DFT results

transition-state theory on rev-vdW-DF2//r2SCAN+rVV10 gives the reaction O-H* + MoO2Cl2 → O-MoO2Cl* + HCl at a full inhibitor layer of benzotriazole (bound by benzotriazole + OH* → C6H4N3* + H2O; 2.1 per nm²) on amorphous SiO2 surface with an OH density of 4.1 nm⁻² (cell footprint 1.45 nm², gas pressure set to 10 Pa) (remark: not checked against measurements; one patch of a glass that a learned potential made; the slab has a lower form; with estimated vibrations) a log10 of the net rate per site in s⁻¹ at 250 °C, for this reaction in the absence of competing ones of -3.5, a log10 of the net rate per site in s⁻¹ at 400 °C, for this reaction in the absence of competing ones of -2.8 and a log10 of the net rate per site in s⁻¹ at 550 °C, for this reaction in the absence of competing ones of -2.3.